Crystal & Case & Functional & Remark & Surface density of contacts between the film's O and the electrode's Pt [per nm²] & Shortest O(film)–Pt(electrode) distance [Å] & Mean separation of film O and electrode Pt atoms in contact across the interface [Å] & Surface density of contacts between the film's Ti and the electrode's Pt [per nm²] & Shortest Ti(film)–Pt(electrode) distance [Å] & Mean separation of film Ti and electrode Pt atoms in contact across the interface [Å] \\
\hline
a shorted capacitor of tetragonal (P4mm) BaTiO3 (001) between Pt(001) electrodes & 13 cation planes thick, ending in TiO2, fcc Pt strained to fit the film, abrupt single-domain model, at the interface that the polarization points away from & r²SCAN+rVV10 & not checked against measurements & 12.7 & 2.11 & 2.11 & 25.4 & 2.90 & 2.90 \\
Pt(001)/P4mm-PbTiO$_3$(001)/Pt(001) junction in short circuit & 17 cation planes thick, ending in TiO2, fcc Pt strained to fit the film, abrupt single-domain model, at the interface that the polarization points away from & r²SCAN+rVV10 & not checked against measurements & 13.3 & 2.07 & 2.07 & 26.6 & 3.04 & 3.04 \\